First-principles data

DD-PBE0 on HSE06 geometries gives Cr on Zn's site in wurtzite ZnO (P63mc) (charge +1, spin 3/2, about Cs symmetry, nucleus: Cr with 4 O at 1.88 to 1.92 Å, part of the defect and with the most spin) an integrated spin magnetization in the atom's Voronoi volume of 2.774 electrons.

r2SCAN+rVV10 predicts that gadolinium-doped o-Hf0.75Zr0.25O2 (Pbcn), dopant content 6.25% of cation sites, compensating oxygen-vacancy content 1.56% of oxygen sites (stress-free, one quasi-random Hf23Zr7Gd2O63 cell) (remark: not checked against measurements) has an energy relative to the polar orthorhombic Pca2_1 phase of 109.7 meV per formula unit.

DD-PBE0 on HSE06 geometries predicts that Cr at an interstitial site (Cr(i)) in germanium-I (at the measured lattice, charge +1, spin 5/2, about Td symmetry, nucleus: Cr with 10 Ge at 2.57 to 2.86 Å, part of the defect and with the most spin) (remark: transition-metal guests' couplings missed their lab check; the orbital term is left out, and may be large) has a ⁵³Cr isotropic hyperfine parameter a of 15.9 MHz and a ⁵³Cr dipolar hyperfine coupling A_dip (A∥ = A_iso + 2A_dip) of 0.00 MHz.

r2SCAN+rVV10 + harmonic transition-state theory on rescaled r2SCAN geometries and vibrations predicts that Cl migration by the interstitial mechanism in Pd2Si (P-62m) (on the way Cl takes a site of Pd and pushes that atom out, in the slowest direction, nearly isotropic) (remark: not checked against measurements; the whole cell distorts at a saddle, so it may depend much on the cell's size; the small cell strains the saddle, raising its energy; the barrier within one plane is at rougher settings; one hop wasn't confirmed by a DFT saddle, so a barrier may be higher; a lower path may have been missed) has a log₁₀[D(100 °C)/(m² s⁻¹)] of -37.2, a log₁₀[D(400 °C)/(m² s⁻¹)] of -23.5, a log₁₀[D(800 °C)/(m² s⁻¹)] of -17.2, an Arrhenius activation energy Ea of diffusion at 400 °C of 2.24 eV and a common logarithm of the diffusion frequency factor D₀ in m²/s at 400 °C of -6.7.

RPBE gives S_1 on clean TaC(100) (remark: the same calculation in r2SCAN+rVV10 missed its lab check on barriers) an activation energy for adatom hopping along the easiest direction of 0.522 eV.

HSE06 on r2SCAN+rVV10 geometries predicts that 2H-MoS2 (space group P63/mmc) with Br replacing 2.08% of the S atoms (7.7×10²⁰ cm⁻³) (bulk layered crystal, periodic array of neutral dopants, at the undoped r2SCAN+rVV10 lattice, site symmetry 3m, no spin-orbit coupling) (remark: not checked against measurements; another form is close in energy, and other methods may prefer it; its carriers are neither clearly free nor bound) has an EC,K − E_CBM (undoped host) of 0.001 eV and a doping-induced change in the K conduction-valley energy relative to the CBM of 0.063 eV.

HSE06 predicts that an Ag-on-Hf substitution (Ag(Hf)) in HZO (No. 2) (an ordered alloy) has a nearest-neighbour Ag–O distance, charge state -3 of 2.26 Å and a distance of the Ag atom from the lattice site, charge -3 of 0.11 Å.

HSE06-D3(BJ)//r2SCAN+rVV10 predicts that the reaction O-SiH3* + MeNH2 → O-SiH2(NHMe)* + H2 (co-reactant's ligand exchange; following O-H* + SiH3(NiPr2) → O-SiH3* + HNiPr2; the grafted Si is bonded to one O of the surface) on α-cristobalite SiO2(101) with 4.9 single silanols per nm² (1.63 nm² cell) (remark: r2SCAN+rVV10 missed its lab check on barriers; a higher saddle may lie on the way) has an activation energy from the adsorbed state of 1.30 eV, an energy of the transition state with respect to the infinitely separated reactants of 0.43 eV and a reverse activation barrier Ea,r with respect to the adsorbed products of 1.29 eV.

B3LYP-D4/C-PCM with no outer waters predicts that [Ru(C2H7NO)2(H2O)2]2+ in water (octahedral, singlet, ligand bound by 2 alcohol OH and 2 amine N, protonated at coordinated alcohol O ×2; ligand, in any protonation state: ethanolamine) has a harmonic frequency of the highest-energy normal mode of 3819 cm⁻¹.

harmonic transition-state theory on r2SCAN+rVV10//rev-vdW-DF2 predicts that the reaction MoCp(CO)2(NO)* + O* → Mo(cyclo[CCHCHCHCH])(CO)2(NO)* + OH* on Mo(111) (remark: the same calculation in rev-vdW-DF2 missed its lab check on barriers; an adsorbate's ring lies on the surface, and has nearly left its metal; further bonds break past the saddle) has a log10 of the forward rate constant in s⁻¹ at 200 °C, per site at unit coverages of 0.9, a log10 of the forward rate constant in s⁻¹ at 300 °C, per site at unit coverages of 3.0 and a log10 of the forward rate constant in s⁻¹ at 400 °C, per site at unit coverages of 4.5.

CCSD(T)//ωB97X-D3(BJ) predicts that the gas-phase dissociative electron attachment e⁻ + TePhCl → TePh + Cl⁻ (remark: not checked against measurements) has a thermodynamic threshold (T = 0 K) of -0.96 eV.

DD-PBE0 on HSE06 geometries predicts that Cd on Ga's site next to Mg on Ga's site in wurtzite GaN (P63mc) (charge -1, spin 1/2, about Cs symmetry, nucleus: Ga with 4 N at 1.91 to 1.95 Å, 1.91 Å from the atom with the most spin, mean of 2 alike) (remark: the isotropic part lacks core polarization) has a Fermi contact term for ⁶⁹Ga of -82.8 MHz and a ⁶⁹Ga anisotropic hyperfine parameter b (A∥ = a + 2b) of -1.25 MHz.

rev-vdW-DF2 gives the band of the Hf-O stretch of OH bonded to two Hf (mixed with the antisymmetric Hf-O stretch of O bonded to three Hf and Mo; one mode per cell) at the reacting site after the step O-H* + MoF6 → O-MoF5* + HF on hydroxylated monoclinic HfO2(-111) slab carrying 2.3 bridging and 2.3 terminal OH groups per square nanometer (1.3 nm² cell) (remark: other bonds also changed, which the equation doesn't show; the product may have lower forms) an avg. bond length (stretching bonds) of 2.053 Å.

ωB97M-V/SMD//B3LYP-D4 gives Si-O bond breaking by F⁻(aq) in SiO2 modeled as a SiF3-OSi(OH)3 cluster (2 further explicit waters, etchant at 1 mol/L, associative path) (remark: this method missed its lab check; the change with temperature is unreliable) a ΔG‡(80 °C, largest rise from reactants or any earlier minimum) of 48.5 kJ/mol and a base-10 logarithm of the per-bond Eyring rate in s⁻¹ at 80 °C and an etchant concentration of 1 mol L⁻¹ of 5.7.

rev-vdW-DF2//r2SCAN+rVV10 gives the reaction HF(g) → HF(surface, split or whole) on diamond(100)-(2×1), with one H on each dimer atom, after adsorbing 2.0 HF per nm² (1.01 nm² cell) (remark: r2SCAN+rVV10 missed its lab check on metals; a rebuilt layer, which a real surface needn't reach) an avg. reaction energy, zero to current coverage of 0.39 eV and a ΔEr averaged over the coverage interval starting at 1.0 nm⁻² and ending at this coverage of -0.35 eV.

LAK on r2SCAN geometries predicts that an O atom (bonded to 3 In and 1 Zn; 3.00 Å from the defect) at interstitial H (charge -1; as a hydroxyl; nearest metals Zn at 2.4 Å, Zn at 2.5 Å, Ga at 2.9 Å, Ga at 3.2 Å and In at 3.3 Å) in amorphous indium gallium zinc oxide with an atomic ratio of In:Ga:Zn = 3:1:2 (remark: such values missed their lab check; a learned potential made the glass; it may ionize in a larger cell; metals trap two of the electrons, and in HSE06 such forms are almost never as stable as charge +1; includes a lasting rearrangement of the glass) has a ¹⁷O quadrupole coupling C_Q (eQV_zz/h) of -2.45 MHz.

r2SCAN on HSE06 geometries predicts that a defect pair of a F-on-O substitution and a Hf-on-Y substitution (F(O)–Hf(Y)) in cubic yttrium oxide (charge -2, spin 1, on the Y site with 6 O at a mean 2.28 Å, about C1 symmetry, nucleus: F with 4 Y at 2.28 to 2.43 Å and 3 O at 2.56 to 2.61 Å, part of the defect, 4.16 Å from the atom with the most spin) (remark: in a test radical the isotropic part was over 25% off the all-electron value) has an isotropic ¹⁹F hyperfine coupling constant of 26.3 MHz and a ¹⁹F axial hyperfine parameter (A∥ − a_iso)/2 of 5.29 MHz.

r2SCAN on r2SCAN+rVV10 geometries gives a C atom (in CH3AlCl; bonded to 3 H and Al) of reacted AlMe2Cl (split into CH3AlCl (on Cu and O) and CH3O (with O from the slab, with no bond to the surface)) on bare Cu2O(111) (coverage 0.81 per nm²) (remark: another termination may be more stable; the surface is metastable, as it has a lower form; other products may be lower) a C Bader charge (ground state) of -0.72 e, a Bader charge of C with the core hole (hole charge included) of -1.38 e and a screening electrons gained by the adsorbate with the core hole (Bader count, which overstates charge transfer) of 0.14.

r2SCAN with a full core hole gives an O atom (neighbours Ga at 1.94 Å (which has 5 O), In at 2.20 Å (6 O), In at 2.22 Å (5 O), In at 2.46 Å (5 O); 1.55 Å from the defect) at an O vacancy (charge 0; the missing O was bonded to 2 In and 1 Ga; nearest metals Ga at 1.6 Å, In at 1.7 Å, In at 2.7 Å, In at 2.9 Å and Ga at 3.4 Å) in amorphous In-Ga mixed oxide with a molar In-to-Ga ratio of 1:2 (1 eV broadening, energy scale calibrated to ZnO's measured peak) (remark: not checked against measurements; a learned potential made the glass) a cross section at the 1st of 4 maxima in the O K-edge NEXAFS spectrum of 0.65 Mb, an O K-edge XANES peak height (absolute cross section, 2nd of 4 peaks) of 0.82 Mb, an O K-edge XANES intensity at the top of peak 3 of 4 (as a cross section) of 0.65 Mb and an absolute height of the 4th of 4 oxygen K-edge XAS peaks of 0.48 Mb.

LAK on r2SCAN geometries predicts that an In atom (bonded to 6 O; 3.60 Å from the defect) at an O vacancy holding one H (charge +1; as H on metal; the missing O was bonded to 4 In; nearest metals In at 1.9 Å, In at 2.2 Å, In at 2.2 Å, In at 2.7 Å and In at 3.4 Å) in glassy In2O3 (remark: such values missed their lab check, which had only other elements; a learned potential made the glass) has a ¹¹⁵In NQCC (C_Q) of 299 MHz.

ωB97M-V//r2SCAN+rVV10 gives the reaction Ga(C2H5)3(g) → Ga(C2H5)2* + C2H5* (dissociative adsorption; Ga(C2H5)2 goes to the As atom and C2H5 to the Al atom) at two bonded surface atoms (bare Al and bare As) on clean AlAs(110) surface (1.36 nm² cell) (remark: r2SCAN+rVV10 missed its lab check on barriers; a lower path may exist) an activation energy from the adsorbed state of 0.22 eV, a TS energy vs. separated reactants of -1.35 eV, a reverse activation energy of 0.66 eV and an overall barrier height, largest energy difference between any state and a later, higher one of 0.22 eV.

HSE06 gives a Si dangling bond (backed by three Si) near the interface of HfO2 on Si(001) (0.6 Å into the Si from interface 1, the upper (001) face of Si against HfO2, total charge 0, reaction: Si-H + H2O → Si-OH + H2) (remark: one path at one site in one model; an end point may not be fully relaxed; not checked against measurements) a forward energy barrier of 1.91 eV, a reverse activation energy of 1.68 eV and a reaction energy of 0.23 eV.

HSE06 on r2SCAN geometries predicts that α-Ga2O3 (R-3c) with a 6.25% Ta fraction on the Ga sublattice (2.6×10²¹ cm⁻³) (periodic array of neutral dopants, at the undoped r2SCAN lattice, no spin-orbit coupling) (remark: not checked against measurements; dopant states pin the Fermi level, so the carrier count is an estimate) has a change in VBM energy due to doping, with the host atom cores as reference of -0.084 eV, a spectral weight retained by the valence band edge of 95 %, a Ta character of the VBM of 0.2 %, a spin splitting at the top of the valence band (E_minority − E_majority) of 0.018 eV, a host-core-aligned shift of the conduction band minimum (CBM) with doping of 0.152 eV and a CBM spectral weight of 96 %.

HSE06 on r2SCAN geometries gives a Zn atom (bonded to 4 O; 2.97 Å from the defect) at an O vacancy holding one H (charge -1; as H on metal; the missing O was bonded to 2 In and 2 Zn; nearest metals Zn at 2.1 Å, In at 2.2 Å, In at 2.3 Å, Zn at 2.8 Å and Zn at 3.0 Å) in amorphous In-Zn oxide (In:Zn = 1:3) (remark: such values missed their lab check; a learned potential made the glass; it may ionize in a larger cell; metals trap two of the electrons, and in HSE06 such forms are almost never as stable as charge +1) a ⁶⁷Zn quadrupole coupling C_Q (eQV_zz/h) of -20.7 MHz.

HSE06 gives a defect pair of a N-on-O substitution and a Ta-on-Sn substitution (N(O)–Ta(Sn)) in cassiterite (tin dioxide) (in its lowest form at each charge) (remark: the pair may not be bound; the supercell may bias an open shell's anisotropy; not checked against measurements) an algebraically smallest eigenvalue of Pij, the elastic dipole tensor, in the +1 charge state with EF at the valence-band edge (positive if the crystal expands) of -0.9 eV, a P2 (principal elastic dipole components ordered P1 ≤ P2 ≤ P3, positive = expansive), q = +1, EF = E_VBM of 1.5 eV and an elastic dipole tensor, max. principal value (q = +1, EF at VBM, > 0 for expansion) of 2.3 eV.

r²SCAN gives a Ga atom (bonded to 4 O; to 5 O without the defect; 2.33 Å from the defect) at interstitial H (charge +1; as a hydroxyl; nearest metals Ga at 2.3 Å, Ga at 2.3 Å, Ga at 2.5 Å, Ga at 2.5 Å and Ga at 3.1 Å) in glassy Ga2O3 (remark: such values missed their lab check; a learned potential made the glass; the sign means little, as η is near 1) a ⁷¹Ga QCC (C_Q) of -15.6 MHz and an EFG asymmetry parameter η of 0.93.

r²SCAN predicts that cleavage along the (0001) plane of hexagonal zirconium (No. 194) (cut between atomic planes 2.58 Å apart) (remark: r2SCAN probably overstates the clean faces' magnetism) has a rigid decohesion energy at an opening of 1.05 Å of 1.405 J/m2, a rigid decohesion energy at an opening of 1.4 Å of 2.005 J/m2, a rigid decohesion energy at an opening of 1.9 Å of 2.650 J/m2, a rigid decohesion energy at an opening of 2.6 Å of 3.181 J/m2, a rigid decohesion energy at an opening of 3.6 Å of 3.470 J/m2 and an unrelaxed W_sep at large separation of 3.531 J/m2.

LAK ΔSCF on r2SCAN geometries gives an O atom (of a hydroxyl; neighbours Zn at 1.99 Å (which has 4 O), Zn at 2.13 Å (4 O), Zn at 2.16 Å (5 O); H at 0.987 Å; 0.99 Å from the defect) at interstitial H (charge +1; as a hydroxyl; nearest metals Zn at 2.3 Å, Zn at 2.5 Å, Zn at 2.5 Å, Zn at 2.6 Å and Ga at 2.8 Å) in amorphous indium gallium zinc oxide with an atomic ratio of In:Ga:Zn = 2:1:3 (remark: a learned potential made the glass; without the cell's charged background, about 0.2 eV higher per unit of positive charge) an O 1s chemical shift in binding energy, referenced to the average of all O sites in the defect-free film of 1.58 eV.

r²SCAN gives Be on B's site next to Si on B's site in h-BN (P63/mmc) (at the measured lattice, charge 0, atom: Be with 3 N at 1.54 to 1.56 Å, part of the defect) a net Bader charge on Be in the ground state of 1.66 e.

PBEsol ΔSCF on r2SCAN+rVV10 geometries gives a surface Pt atom (bonded to 9 Pt, and to Si of the adsorbate; 0.2 Å above the adsorbate-free surface's top heavy atom; one of 4 alike) beside reacted Si2Cl6 (split into Cl3Si (on Pt), Cl2Si (on Pt) and Cl (on Pt)) on clean Pt(111) (coverage 0.94 per nm²) (remark: its lab check passed, but had no case like this; other products may be lower) a BE(Pt 4f7/2) relative to the Fermi edge with single-line experimental calibration of 71.36 eV and a Pt 4f7/2 chemical shift referenced to the substrate's own Pt 4f7/2 line of 0.30 eV.

r²SCAN gives a Zn atom (bonded to 4 O; 3.51 Å from the defect) at an O vacancy holding one H (charge -1; as H on metal; the missing O was bonded to 1 In, 2 Ga and 1 Zn; nearest metals Ga at 1.6 Å, Ga at 1.8 Å, Zn at 2.5 Å, In at 2.8 Å and Ga at 3.3 Å) in amorphous indium gallium zinc oxide with an atomic ratio of In:Ga:Zn = 2:3:1 (remark: such values missed their lab check; a learned potential made the glass; metals trap two of the electrons, and in HSE06 such forms are almost never as stable as charge +1) a ⁶⁷Zn quadrupole coupling C_Q (eQV_zz/h) of -20.0 MHz and an EFG asymmetry parameter η of 0.74.

r²SCAN gives an O atom (bonded to 3 In and 1 Zn; 3.93 Å from the defect) at interstitial H (charge +1; as a hydroxyl; nearest metals In at 2.6 Å, In at 2.7 Å, In at 2.7 Å, In at 2.8 Å and In at 2.9 Å) in amorphous In-Zn mixed oxide with a molar In-to-Zn ratio of 1:1 (remark: not checked against measurements; a learned potential made the glass; without the cell's charged background, about 0.2 eV higher per unit of positive charge; with the core hole its sign may differ) an O 1s binding energy shift in the initial-state approximation, relative to the O mean in the pristine film of 0.17 eV and a change in the atom's initial-state O 1s binding energy on introducing the defect of 0.10 eV.